DFT results

Compound; System; Method; Remark; Log10 of the uptake rate on W(110) over that on Si3N4 (150 °C); Log10 of the uptake rate on W(110) over that on Si3N4 (250 °C); Log10 of the uptake rate on W(110) over that on Si3N4 (350 °C)
bare W(110) versus amorphous Si3N4 with 4.3 NH2 and 4.3 NH per nm²; "initial uptake of HfCl4 after the inhibitor 1,3-dimethylimidazol-2-ylidene (100 Pa; a layer with a one-molecule gap in each cell wherever it stays), precursor at 10 Pa"; transition-state theory on optB88-vdW//r2SCAN+rVV10 (no better than guessing on published processes); "r2SCAN+rVV10 missed its lab check on sticking probabilities; first steps on ideal surfaces, not a film's selectivity; one patch of a glass that a learned potential made; the slab has a lower form; this approach missed its lab check on selectivity; uptake on Si3N4 may be too high; uptake on W(110) may be too high"; 0.0; 0.0; -0.5